First-principles data

With PBEsol at r²SCAN's lattice, we obtain for the O_i-H_i complex in ferroelectric orthorhombic hafnium(IV) oxide (charge state -1, 3-fold coordinated O site, C1 symmetry) a H···O distance from the defect H atom to the nearest acceptor it points toward of 1.538 angstrom and a length of the defect's O-H bond of 1.012 angstrom.